## IrMg4PtSn2 (space group #187), Mn(Ir) defect, site fraction 1/4
DFT-LDA results
remark: doubtful: it includes the strain energy of another functional's geometry
substitution energy: 2.77 eV

## KBi2NbO6 (space group C2/c), Rb substituting for K, 1 in 4
GGA-PBEsol results
substitution energy: 0.13 eV

## BaGePtSr (space group #160), Al(Ge) defect, site fraction 1/7
GGA-PBEsol results
substitution energy: 0.45 eV

## Cu2Sb4Sr3Zn2 (space group #164), Hg(Zn) defect, site fraction 1/6
r2SCAN+D3(BJ)-ATM results
substitution energy: 0.45 eV

## Bi2FeMgO6 (space group #146), Ca(Mg) defect, site fraction 1/4
r2SCAN+rVV10 results
remark: doubtful: it includes the strain energy of another functional's geometry
substitution energy: -0.68 eV

## BaZn5 (space group #63), Au(Zn) defect (site 2 of 3), site fraction 1/20
MS-PBEl results
remark: doubtful: it includes the strain energy of another functional's geometry
substitution energy: -0.62 eV

## Fe3MnSi4 (space group #146), Co(Fe) defect, site fraction 1/12
r2SCAN meta-GGA results
remark: doubtful
substitution energy: -0.43 eV

## TiFeO4 (space group I-4m2), Os substituting for Fe, 1 in 5
GGA-PBEsol results
remark: doubtful
substitution energy: 0.34 eV

## perovskite strontium stannate (space group #62), Ba(Sr) defect, site fraction 1/8
r2SCAN+D3(BJ)-ATM+SOC results
substitution energy: 0.34 eV

## B2FeW2 (space group #127), C(B) defect, site fraction 1/12
vdW-DF-cx results
remark: doubtful: it includes the strain energy of another functional's geometry
substitution energy: 2.00 eV

## CsP2S7V (space group #5), Ge(P) defect, site fraction 1/6
GGA-PBEsol results
substitution energy: -0.09 eV

## Ta2W5 (space group R-3m), Hf substituting for W (next to 4 Ta and 4 W), 1 in 20
PET-OMat-S (machine-learned potential) results
substitution energy: 0.67 eV

## Ga6P2As3Sb (space group Pm), Si substituting for Ga (next to 1 As and 3 P), 1 in 12
SOGGA results
remark: doubtful: it includes the strain energy of another functional's geometry
substitution energy: 1.18 eV

## Ag2Al9Ca3 (space group #12), Sn(Al) defect (8-fold site), site fraction 1/18
r2SCAN+SOC results
remark: doubtful: it includes the strain energy of another functional's geometry
substitution energy: 0.08 eV

## MnMoVW (space group #216), Nb(V) defect, site fraction 1/8
r2SCAN meta-GGA results
substitution energy: 0.31 eV

## cubic perovskite BaNbO3, N(O) defect, site fraction 1/24
r2SCAN meta-GGA results
remark: doubtful
substitution energy: 2.41 eV